[binary-encounter-Bethe (BEB) theory on G0W0 levels//ωB97X-D3(BJ)] gaseous CI4, name: tetraiodomethane (remark: not checked against measurements): electron-impact TICS at 70 eV = 23.8 Å², electron-impact TICS at 100 eV = 21.6 Å², electron-impact TICS at 200 eV = 15.6 Å², electron-impact TICS at 500 eV = 8.51 Å², electron-impact TICS at 1000 eV = 5.00 Å²
[DD-PBE0 on HSE06 geometries] 4H-SiC (P63mc), O on C's site next to Ti on Si's site, 4H polytype, charge -1, spin 1/2, on the hexagonal site of C and the quasi-cubic site of Si, about Cs symmetry, nucleus: Ti with 1 O at 2.04 Å, 3 C at 2.07 to 2.30 Å and 1 Si at 2.61 Å, part of the defect and with the most spin (remark: transition-metal guests' couplings missed their lab check; much of the isotropic part may be the PAW potential's error; the orbital term is left out, and may be large): ⁴⁷Ti Fermi contact term a_iso = 20.3 MHz
[LAK on r²SCAN geometries] amorphous In-Ga-Zn-O (In:Ga:Zn = 10:1:1), O atom (neighbours In at 2.13 Å (which has 5 O), In at 2.20 Å (4 O), In at 2.23 Å (6 O), In at 2.36 Å (6 O); 3.44 Å from the defect) at an O vacancy holding one H (charge 0; as H on metal; the missing O was bonded to 4 In; nearest metals In at 1.9 Å, In at 2.0 Å, In at 2.5 Å, In at 2.9 Å and In at 4.1 Å) (remark: not checked against measurements; a learned potential made the glass; it may ionize in a larger cell; this form is never the stable one in HSE06): ¹⁷O isotropic hyperfine coupling constant = -54.3 MHz, smallest-magnitude principal value of the ¹⁷O hyperfine tensor = -45.9 MHz, intermediate-magnitude principal value of the ¹⁷O hyperfine tensor = -46.1 MHz, largest-magnitude principal value of the ¹⁷O hyperfine tensor = -70.9 MHz
[rev-vdW-DF2] reaction MoH2Cp2* → MoH2(Cp)* + (Cp)* on Mo/Si-terminated tetragonal MoSi2(110) (remark: this method missed its lab check): activation energy from the adsorbed reactant = 0.35 eV, energy of the activated complex relative to the reactant in the gas phase = -2.48 eV
[LAK on r²SCAN geometries] amorphous gallium-zinc oxide (2:1 Ga:Zn), Ga atom (neighbours O at 1.82, 1.85, 1.90 and 1.91 Å; nearest metal Ga at 3.02 Å; 2.16 Å from the defect) at an O vacancy (charge +2; the missing O was bonded to 2 Ga and 2 Zn; nearest metals Ga at 2.2 Å, Zn at 2.4 Å, Ga at 2.4 Å, Zn at 2.7 Å and Zn at 2.8 Å) (remark: such values missed their lab check; a learned potential made the glass): nuclear quadrupole coupling constant C_Q of ⁷¹Ga = 28.2 MHz, quadrupole asymmetry parameter η = 0.44
[LAK on r²SCAN geometries] amorphous In-Ga-Zn oxide (In:Ga:Zn = 5:1:3), O atom (bonded to 2 In and 2 Zn; 3.79 Å from the defect) at an O vacancy holding two H (charge 0; as two H on metals; the missing O was bonded to 2 In and 2 Zn; nearest metals In at 2.1 Å, Zn at 2.3 Å, In at 2.4 Å, Zn at 2.6 Å and Zn at 3.7 Å) (remark: such values missed their lab check; a learned potential made the glass): C_Q (e²qQ/h) of ¹⁷O = -1.59 MHz
[binary-encounter-Bethe (BEB) theory on G0W0 levels//ωB97X-D3(BJ)] gaseous Zr(NMe2)4, name: tetrakis(dimethylamido)zirconium (TDMAZ) (remark: not checked against measurements): electron-impact TICS at 8 eV = 0.106 Å², electron-impact TICS at 10 eV = 1.57 Å², electron-impact TICS at 12 eV = 3.49 Å², electron-impact TICS at 15 eV = 7.47 Å², electron-impact TICS at 20 eV = 16.5 Å², electron-impact TICS at 30 eV = 29.2 Å²
[HSE06 on r²SCAN geometries] amorphous indium-gallium oxide (1:5 In:Ga), O atom (bonded to 3 Ga; 2.51 Å from the defect) at an O vacancy holding two H (charge 0; as two H on metals; the missing O was bonded to 1 In and 2 Ga; nearest metals Ga at 1.6 Å, Ga at 2.1 Å, In at 2.4 Å, Ga at 3.2 Å and Ga at 3.6 Å) (remark: such values missed their lab check; a learned potential made the glass): C_Q (e²qQ/h) of ¹⁷O = 4.18 MHz
[ωB97M-V//r²SCAN+rVV10 with a CCSD(T) cluster correction] hydroxylated α-cristobalite SiO2(101) with 4.9 single silanols per nm², reaction O-AlEt2* + OH → O-AlEt(OH)* + Et (ligand's substitution by a radical; following O-H* + AlEt3 → O-AlEt2* + C2H6; the grafted Al is bonded to one O and one OH of the surface), 1.63 nm² supercell (remark: not checked against measurements): net reaction energy including product desorption, from separated reactants to separated products = -2.41 eV, reaction energy to the adsorbed product state, referenced to the separated reactants, before desorption = -2.72 eV, E_des of the gaseous product = 0.32 eV
[HSE06 hybrid DFT] wurtzite aluminum nitride (P6_3mc, #186), N-site C adjacent to Al-site Zr, charge -1, spin 1/2, about Cs symmetry, nucleus: Al with 4 N at 1.84 to 1.90 Å, 3.22 Å from the atom with the most spin, mean of 2 alike (remark: the isotropic part lacks core polarization): smallest-magnitude principal component of A(²⁷Al) = 43.8 MHz, intermediate-magnitude principal value of the ²⁷Al hyperfine tensor = 44.1 MHz, aluminum-27 A-tensor principal value with the largest magnitude = 50.5 MHz
[r2SCAN meta-GGA] amorphous In-Ga-Zn-O (In:Ga:Zn = 1:3:2), Ga atom (with a share of the trapped electrons; neighbours O at 1.84, 1.89 and 1.91 Å; nearest metal In at 2.70 Å; 1.37 Å from the defect) at an O vacancy with one H 3.8 Å away (charge -1; as H on metal; the missing O was bonded to 3 Ga; the metals nearest to the vacant site are Ga at 1.4 Å, In at 2.1 Å, Zn at 2.4 Å, Ga at 3.3 Å and Ga at 3.4 Å) (remark: a learned potential made the glass; metals trap two of the electrons, and in HSE06 such forms are almost never as stable as charge +1): change in s-orbital occupation in the atomic sphere relative to the same atom in the defect-free structure = 0.08
[optB86b-vdW] monolayer SnSSe on monolayer PtSe2, S-Sn-Se from the bottom, in AbC BcA stacking, stacking sequence read from the bottom up, capital letters denote anions, lattice-matched by strain (remark: not checked against measurements): dipole potential step (upper vacuum relative to lower vacuum) = 232.5 mV, rigid-layer shear mode frequency = 17.2 cm-1, interlayer breathing frequency ωLB in the rigid-layer model = 29.6 cm-1
[PBE0-D3(BJ)/SMD//B3LYP-D4 with 12 explicit outer waters] ligand exchange between [TiO(OH)4]²⁻ and C7H6O3 in water (yielding [Ti(C7H4O3)(OH)4]²⁻ + H2O), ligand, in any protonation state: salicylate (remark: not checked against measurements, and ωB97M-V/SMD's mean absolute error on binding constants is 2.5 log units): base-10 logarithm of the equilibrium constant at 25 °C = 10.7
[LAK on r²SCAN geometries] amorphous indium-gallium oxide (1:2 In:Ga), Ga atom (bonded to 5 O; to 4 O without the defect; 3.72 Å from the defect) at an O vacancy with one H 2.3 Å away (charge -1; as H on metal; the missing O was bonded to 1 In and 3 Ga; the metals nearest to the vacant site are Ga at 1.6 Å, Ga at 1.7 Å, Ga at 2.3 Å, In at 2.7 Å and Ga at 3.3 Å) (remark: such values missed their lab check; a learned potential made the glass; metals trap two of the electrons, and in HSE06 such forms are almost never as stable as charge +1): nuclear quadrupole coupling constant C_Q of ⁷¹Ga = -7.2 MHz
[r²SCAN+rVV10] niobium (110) surface, bare before adsorption, with 3.3 × 10¹⁴ S atoms/cm² adsorbed, reaction H2S(g) → S(surface) + H2(g), 0.92 nm² supercell (remark: this method missed its lab check): average ΔE of reaction over the coverage range from zero to the present coverage = -3.62 eV
[optB88-vdW//rev-vdW-DF2] Sc(Me-amd)3 adsorbed on Al/Sc-terminated Al3Sc(111) precovered with 2.0 Me-amd per nm², 2.03 nm² cell, Me-amd: N,N'-dimethylacetamidinate (remark: the same calculation in rev-vdW-DF2 missed its lab check on clean surfaces): adsorption energy E_ads (negative = bound) = -1.10 eV